Calculated properties

At the LAK on r²SCAN geometries level, an In atom (bonded to 6 O; 3.93 Å from the defect) at interstitial H (charge +1; as a hydroxyl; nearest metals Zn at 2.4 Å, Zn at 2.5 Å, In at 2.6 Å, In at 2.7 Å and In at 2.9 Å) in In-Zn-O in the amorphous phase (In:Zn at. ratio 2:1) (remark: such values missed their lab check, which had only other elements; a learned potential made the glass) shows a quadrupole coupling C_Q of ¹¹⁵In of -210 MHz.
According to ωB97M-V/SMD//B3LYP-D4 with 12 explicit outer waters plus a DLPNO-CCSD(T) correction found without them, the aqueous equilibrium [TaOF3(OH)(H2O)]⁻ ⇌ [TaOF3(OH)2]²⁻ + H⁺ (remark: the same calculation in ωB97M-V/SMD missed its lab check; the method's mean absolute error on like measurements is 1.9 log units) has a pKa at 25 °C of 10.6.
At the LAK on r²SCAN geometries level, an H atom (neighbours Zn at 1.67 Å (which has 4 O); nearest O at 2.22 and 2.55 Å) with the most spin in its sphere at interstitial H (charge 0; as H on metal; nearest metals Zn at 1.7 Å, Zn at 2.3 Å, Ga at 2.9 Å, Ga at 3.2 Å and Ga at 3.3 Å) in a-InGaZnO (In:Ga:Zn = 3:2:1) (remark: a learned potential made the glass; the structure isn't a minimum in HSE06; this form is never the stable one in HSE06) shows a net s spin on the atom (in its PAW sphere) of 0.210 electrons.
At the PBE0-D3(BJ)//ωB97X-D3(BJ) level, the gas-phase DEA channel IrCl(NH2) + e⁻ → IrCl⁻ + NH2 (remark: not checked against measurements; a ground state's spin is unsure) shows a thermochemical threshold energy at 0 K of 1.62 eV.
At the r²SCAN+rVV10 level, Mg and Ta co-doped wurtzite AlN (16.7% and 8.33% of cation sites, respectively) ((0001) film at 0% biaxial strain, one quasi-random Al36Mg8Ta4N48 cell, uniform polarization reversal through the layered hexagonal structure) shows a mean travel of the anions relative to the cations of 1.161 Å and an effective charge of an anion over its travel of -3.01 e.
According to ωB97M-V//PBE0-D3(BJ), the gas-phase reaction MoF → Mo + F has a bond dissociation enthalpy at 298 K of 472.6 kJ/mol, a Gibbs energy of reaction at 298 K and 1 bar of 445 kJ/mol, a Gibbs energy of reaction at 500 K and 1 bar of 425 kJ/mol and a Gibbs energy of reaction at 700 K and 1 bar of 406 kJ/mol.
According to r²SCAN+rVV10, wurtzite Al0.67Sc0.33N with 12.5% La on the cation sublattice (stress-free, one quasi-random Al26Sc16La6N48 cell, uniform polarization reversal through the layered hexagonal structure) has a volume per cation site (at the transition state) of 24.59 Å³, a c/a ratio (at the transition state) of 1.250 and a computed band gap (at the transition state) of 1.69 eV.
At the r²SCAN + Landauer transport level, the O-decorated Σ7(321)/[-111] STGB in bcc-Mo (interstitial, 2.69 solute atoms per nm²) (remark: this method missed its lab check on pure metals' clean boundaries; may not be converged) shows a specific resistance added to the clean boundary's of 0.15 fΩ m², a specific resistance of 0.916 fΩ m², a mean electron reflection probability of 52.2 % and a Landauer conductance per area of 0.5694 ×10¹⁵ S/m².
According to RPBE//r²SCAN+rVV10, the reaction SiH2Cl2(g) → SiH2Cl* + Cl* (dissociative adsorption; the two halves go to facing atoms of two dimer rows) at whichever two nearby dimer atoms give the lowest path (bare Si and bare Si) on clean Si(001)-(2×1) under +3.0% biaxial strain (2.51 nm² cell) (remark: r2SCAN+rVV10 missed its lab check on barriers; a bare dimer is flat rather than buckled in some state; a barrierless path may exist; on this stretched face a flat dimer may be lower; the surface has already gained unpaired spins) has an activation barrier (from the adsorbed state) of 0.11 eV and an overall barrier (largest rise from any state to a later one) of 0.47 eV.
According to r²SCAN+rVV10, wurtzite GaN with Be on 16.7% of the cation sites and Sn on 16.7% of the cation sites (stress-free, one quasi-random Ga32Be8Sn8N48 cell, single domain) has a clamped-ion piezoelectric constant e33 of -0.77 C/m², an internal-strain part of the piezoelectric constant e33 of 1.66 C/m² and a clamped-ion elastic constant C33 of 450 GPa.
According to PBEsol ΔSCF on r²SCAN geometries, an O atom (bonded to 1 Ti at 1.83 Å and 1 Ta at 1.86 Å with an angle of 121°; 1.8 Å into the amorphous Ta2O5 from the electrode's outer plane) in a stack of TiN(001)–amorphous Ta2O5–TiN(001) junction with O added at an areal density of 5.2 nm⁻² (remark: atoms' shifts narrowly missed their lab check; one small model of the interface; the shift's zero is unsure by a few tenths of an eV) has a core-level O 1s binding-energy shift (relative to the mean line 3 to 5.5 Å from the metal in the amorphous Ta2O5) of -0.62 eV, an initial-state part of the O 1s shift (relative to the mean line 3 to 5.5 Å from the metal in the amorphous Ta2O5) of -0.11 eV and a final-state (screening) part of the O 1s shift (relative to the mean line 3 to 5.5 Å from the metal in the amorphous Ta2O5) of -0.51 eV.
According to CCSD(T)//ωB97X-D3(BJ), the gas-phase dissociative ionization e⁻ + CF3CF=CHF → CF3CFCF⁺ (rearranged) + H + 2 e⁻ (parent molecule: (Z)-1,2,3,3,3-pentafluoropropene) has a thermochemical threshold energy at 0 K of 12.54 eV.
At the HSE06 ΔSCF on r²SCAN+rVV10 geometries level, a C atom (in C9H24HfN3; bonded to 2 H, N and C; one of 3 alike) of the adsorbed product of the step O-H* + Hf(NEtMe)4 → O-Hf(NEtMe)3* + HNEtMe on hydroxylated α-Al2O3(0001), with 15.3 bridging OH per nm² (coverage 0.73 per nm²) (remark: its lab check passed, but had no case like this; the product may have lower forms) shows a core-level C 1s binding energy (from the vacuum level of the adsorbate-free surface, calibrated to one measured line) of 289.28 eV.
According to CCSD(T)//ωB97X-D3(BJ), gaseous Ru(allyl)Br (name: (allyl)bromoruthenium) (remark: not checked against measurements) has a vertical ionization energy of 8.21 eV, a vertical electron affinity of 1.76 eV, an adiabatic electron affinity of 1.88 eV and an anion vertical detachment energy of 1.95 eV.
At the scalar-relativistic ωB97M-V level, the oxygen–chromium neutral-atom pair in isolation (lowest electronic state found, head-on collision, by centre-of-mass energy) (remark: not checked against measurements) shows a distance of closest approach (at 1000 eV) of 0.3687 Å and a distance of closest approach (at 3000 eV) of 0.2284 Å.
According to PBEsol on r²SCAN geometries, the intrinsic stacking fault on (111) in AlAs (F-43m) (with 2×10²⁰ free holes per cm³) (remark: not checked against measurements) has a fault energy of 17.2 mJ/m².
According to DFT-LDA, ferroelectric orthorhombic (Pca2_1) HfO2 with 1.56% uncompensated oxygen vacancies (per O site) ((111) film at 0% biaxial strain, Hf32O63 cell, uniform polarization reversal with oxygen crossing the cation planes, through Pbcm) (remark: the same calculation in r2SCAN+rVV10 missed its lab check; real films switch at far lower fields) has an intrinsic coercive field from the path's steepest slope (forward) of 19.5 MV/cm and an intrinsic coercive field from the path's steepest slope (backward) of 20.2 MV/cm.
According to r²SCAN+rVV10, atomic Br adsorbed on a free monolayer of MoS2 (coverage 0.72 per nm²) (remark: not checked against measurements) has an adsorption energy (negative if bound) of -0.72 eV and an adsorption energy (against half a free Br2 molecule) of 0.45 eV.
At the PBEsol + Kubo-Greenwood level, Al randomly substituted for W in tetragonal N1 W2 (I4_1/amd) (12.0 per 100 lattice sites, or 18% of the W sites, atoms at rest, averaged over directions) (remark: not checked against measurements) shows a residual resistivity of 134 μΩ cm and a residual resistivity per defect concentration of 11 μΩ cm per % of sites.
At the HSE06 on r²SCAN geometries level, the 30° Shockley partial in ZnTe (F-43m) (Burgers vector 1/6⟨112⟩, line along ⟨110⟩, glide plane (111), core structure: glide set, unreconstructed, dipole array with cores 20 Å apart) (remark: not checked against measurements) shows a line energy (core, elastic and stacking fault parts, mean of the Te and Zn cores) of 0.275 eV/Å.
According to HSE06 on r²SCAN geometries, an H atom (neighbours Ga at 1.77 Å (which has 3 O), Zn at 1.86 Å (3 O), Zn at 2.02 Å (3 O); nearest O at 2.70 and 2.73 Å) at an O vacancy holding one H (charge 0; as H on metal; the missing O was bonded to 1 Ga and 3 Zn; nearest metals Ga at 1.8 Å, Zn at 1.9 Å, Zn at 2.2 Å, Zn at 2.7 Å and Zn at 3.3 Å) in a-InGaZnO (In:Ga:Zn = 1:3:6) (remark: not checked against measurements; a learned potential made the glass; this form is never the stable one in HSE06) has an isotropic ¹H hyperfine coupling of 3.6 MHz, a principal ¹H hyperfine value (smallest in size) of 2.8 MHz, a principal ¹H hyperfine value (middle in size) of 2.9 MHz and a principal ¹H hyperfine value (largest in size) of 5.2 MHz.
According to r2SCAN meta-GGA, C_{Hf} in triclinic ordered Hf0.5Zr0.5O2 (P-1) (an ordered alloy) (remark: this charge state isn't settled) has a distance from the C atom to its nearest neighbour, O (charge +4) of 1.27 Å, a displacement of the C atom from the lattice site (charge +4) of 1.23 Å, a distance from the C atom to its nearest neighbour, O (charge +3) of 1.28 Å, a displacement of the C atom from the lattice site (charge +3) of 1.35 Å, a distance from the C atom to its nearest neighbour, O (charge +1) of 1.28 Å and a displacement of the C atom from the lattice site (charge +1) of 1.32 Å.
According to PBE0-D3(BJ)//ωB97X-D3(BJ), the abstraction reaction SiH2I2 + H → SiH2I + HI in the gas phase has a reaction enthalpy at 298 K of 8.1 kJ/mol.
At the r2SCAN meta-GGA level, an O atom (bonded to 2 In, 1 Ga and 1 Zn; 2.81 Å from the defect) at an O vacancy (charge +2; the missing O was bonded to 1 In, 1 Ga and 1 Zn; nearest metals Zn at 2.0 Å, In at 2.3 Å, Ga at 2.5 Å, Zn at 3.1 Å and In at 3.3 Å) in InGaZnO4 quenched into the amorphous state at 270 K ps⁻¹ (remark: such values missed their lab check; a learned potential made the glass) shows a quadrupole coupling C_Q of ¹⁷O of -2.85 MHz and a field-gradient asymmetry η of 0.21.